When substitutional B on a Si site at the C54 TiSi₂(001)/N-terminated TiN(111) coincidence interface (one solute atom per 1.38 nm², matched at 7:19 surface cells, rotated by 4.2°, TiN strained by -3.1% and -3.6%, with a the shortest axis and c the longest) is calculated with PBEsol (remark: the same calculation in r2SCAN missed its lab check; an idealized interface, with no sites tried inside the TiN; may depend strongly on the coverage; the conductor would break within itself first; the fracture surfaces are metastable), the Δ(2γ_int) per solute atom in the Rice-Wang model, solute on the TiSi₂ fracture surface (negative = embrittling) is -0.44 eV.
When Mg at the coincidence interface of Mo(110) with N-terminated wurtzite AlN(000-1) (one solute atom per 0.84 nm², matched at 6:5 surface cells, rotated by 19.5°, AlN strained by 1.4% and -0.6%) is calculated with r2SCAN (remark: this method missed its lab check; an idealized interface, with no sites tried inside the AlN), the Rice-Wang change in work of separation per solute atom, solute on the Mo fracture surface (negative if embrittling) is -0.12 eV and the change in ideal work of separation per area, solute remaining on the Mo surface is -0.02 J m⁻².
When Zr segregated at the Σ9 (114)[11̄0] symmetric tilt grain boundary in fcc Cu (solute concentration at the boundary of 1 atom/1.08 nm²) is calculated with PBEsol (remark: only its sign in r2SCAN was checked against measurements), the Rice-Wang ΔW_sep per solute, most favorable free-surface site on either side of the fracture (< 0 embrittling) is 0.27 eV.
When Cr at the coincidence interface of Ir(111) with Ti-terminated TiN(111) (one solute atom per 1.02 nm², matched at 16:13 surface cells, rotated by 13.9°, TiN strained by 0.8% and 0.8%) is calculated with RPBE (remark: the same calculation in r2SCAN missed its lab check; an idealized interface, with no sites tried inside the TiN; the conductor would break within itself first), the Δ(2γ_int) per solute atom in the Rice-Wang model, solute on the TiN fracture surface (negative = embrittling) is 1.57 eV.
We ran PBEsol on Ni at the (11-24)[1-100] symmetric tilt grain boundary in hcp Ru (one solute atom per 0.65 nm²) (remark: only its sign in r2SCAN was checked against measurements) and found that its Rice-Wang ΔW_sep per solute, most favorable free-surface site on either side of the fracture (< 0 embrittling) is -0.62 eV.
We ran PBEsol on interstitial fluorine (F) at the coincident interface between Ti(0001) and B20 CoSi(001) (one impurity atom per 1.15 nm², near-coincidence match of 6:15 surface cells, in-plane rotation 0°, misfit accommodated by straining the titanium 3.4% and -0.5%) (remark: the same calculation in r2SCAN missed its lab check; an idealized interface, with no sites tried inside the Ti; the partner has distorted; a lower, rearranged form isn't counted; the interface was relaxed in a higher electronic state; the conductor would break within itself first) and found that its Rice-Wang change in work of separation per solute atom, solute on the Ti fracture surface (negative if embrittling) is -2.02 eV.
We ran RPBE on Ta at the Σ5 (001) twist GB in fcc Ir (solute concentration at the boundary of 1 atom/0.74 nm²) (remark: only its sign in r2SCAN was checked against measurements) and found that its Rice-Wang ΔW_sep per solute, most favorable free-surface site on either side of the fracture (< 0 embrittling) is -0.13 eV.
When C at the coincidence interface of W(001) with TiN(001) (one solute atom per 0.80 nm², matched at 8:9 surface cells, rotated by 45°, TiN strained by -0.2% and -0.2%) is calculated with PBEsol (remark: the same calculation in r2SCAN missed its lab check; an idealized interface, with no sites tried inside the TiN), the Rice-Wang change in work of separation per solute atom, solute on the W fracture surface (negative if embrittling) is -1.09 eV.
We ran r2SCAN on Sb at the Σ11 (332)[11̄0] symmetric tilt grain boundary in bcc Mo (solute concentration at the boundary of 1 atom/0.93 nm²) (remark: only its sign was checked against measurements) and found that its Rice-Wang embrittlement energy per solute atom, signed negative for embrittlers and positive for cohesion enhancers, solute not redistributed after cleavage is -1.68 eV and its W_sep(segregated) − W_sep(clean), as-cleaved solute position is -0.29 J m⁻².
We ran r2SCAN on lead at the coincidence-lattice interface of copper (111) with the (0001) face of β-phase Si₃N₄ (0.50 nm² of interface per solute atom, surface cell ratio 9:1, relative rotation 0°, residual Si₃N₄ strain -0.3% / -0.3%) (remark: this method missed its lab check; an idealized interface, with no sites tried inside the Si3N4; the conductor would break within itself first; the fracture surfaces are metastable) and found that its Rice-Wang change in work of separation per solute atom, solute on the Cu fracture surface (negative if embrittling) is -1.81 eV and its change in ideal work of separation per area, solute remaining on the Cu surface is -0.58 J m⁻².
We ran r2SCAN on Pd substituting on the Al site at the (211) twin interface in the θ phase CuAl₂ (solute concentration at the boundary of 1 atom/0.74 nm²) (remark: not checked against measurements) and found that its Rice-Wang ΔW_sep per solute, most favorable free-surface site on either side of the fracture (< 0 embrittling) is -0.02 eV, its ΔW_sep (solute at its lowest-energy fracture-surface site) is 0.00 J m⁻² and its energy to transfer the solute from a substitutional site in bulk CuAl₂ to its most stable site on either fracture surface is -0.72 eV.
We ran PBEsol on Mn substituting for Ni at the Σ5 (310)[001] symmetric tilt grain boundary in fluorite NiSi2 (one solute atom per 0.92 nm²) (remark: not checked against measurements; the fracture surfaces are metastable; the cut leaves faces that lie above the crystal's plain ones) and found that its Rice-Wang ΔW_sep per solute, most favorable free-surface site on either side of the fracture (< 0 embrittling) is 0.24 eV.